DFT results

Formula, Symmetry, System, Functional, Remark, E_vac − E_VBM [eV]
In2SSe2, Cm, "free-standing 2D crystal, layer count 2", HSE06@PBE, doubtful, 6.73
silicon-XII, -, "(10-11) surface plane, 19.8-Å-thick slab passivated with hydrogen", LAK, -, 4.34